Computed values

CaSn2ZnO4 (I4mm, No. 107) was studied in HSE06@PBE, where its calculated band gap equals 2.41 eV.
An ultrathin sheet of Sc2Te3 (+2% uniaxial strain along a shortest lattice vector) was studied in hybrid DFT (HSE06), where its electron affinity equals 4.44 eV.
Within DFT (r2SCAN), Cs6OBr4 (R-3c, No. 167) is found to have a calculated band gap of 2.27 eV.
Within WC, SnGe (Pmna) is found to have a density of states within about 0.2 eV of the Fermi level of 0.106 states/eV per atom.
Within DFT (PBE), CuNbWO6 (R3) (remark: doubtful) is found to have a hole mass (harmonic mean over directions) of 3.983 m_e.
Within PET-OMat-S (machine-learned potential), SnGePb3 (Cm, No. 8) is found to have a volume of 37.9 Å³ per atom.
Cd5SSe4 (R3m, No. 160) (+3% biaxial strain in the (001) plane) was studied in rSCAN, where its hole mass (harmonic mean over directions) equals 0.302 m_e, its energy relative to the unstrained cell equals 13.65 meV/atom and its mean in-plane stress, positive in tension equals 2.528 GPa.
Within DFT (PBEsol), TiW4Ru5 (P4/mmm, No. 123) (+2.4% biaxial strain in the (001) plane) (remark: doubtful) is found to have an energy relative to the unstrained cell of 21.02 meV/atom.
Sr2BiTaO6 (P4/mmm, No. 123) was studied in BLYP, where its calculated band gap equals 0.00 eV.
Within DFT (PBEsol), Mn4AuZn3 (P4/mmm, No. 123) (-0.5% uniaxial strain along [100]) is found to have a density of states within about 0.2 eV of the Fermi level of 0.606 states/eV per atom, a spin polarisation near the Fermi level of -33.78 % and a largest spin moment on one atom of 3.783 μB.
Within DFT-LDA, Zr3CN2 (Immm, No. 71) (-2% uniaxial strain along [001]) is found to have a calculated band gap of 0.00 eV.
ErMnIn3 (P4/mmm, No. 123) was studied in DFT (PBE), where its formation energy equals -0.16 eV per atom.
InAlMgO4 (R3m, No. 160) (+1.5% shear strain between [11-20] and [0001]) was studied in DFT-LDA, where its energy relative to the unstrained cell equals 0.534 meV/atom and its shear stress equals 1.035 GPa.
Within PET-OMAD-S+D3(BJ) (machine-learned potential), InGaP2 (P-4m2) (on the lattice of InGaAs2) is found to have an elastic constant C44 of 41.58 GPa, a Poisson's ratio (Hill average) of 0.197, a longitudinal speed of sound in a polycrystal of 4.635 km/s, a transverse speed of sound in a polycrystal of 2.846 km/s and an elastic Debye temperature of 321.5 K.
Within HSE06@PBE, CuAu-ordered GaAlN2 (+1.5% shear strain between [110] and [001]) is found to have a calculated smallest direct gap of 4.160 eV.
Within MACE-MPA-0 (machine-learned potential), Ru2FeNi (C2/m, No. 12) is found to have a volume of 12.8 Å³ per atom.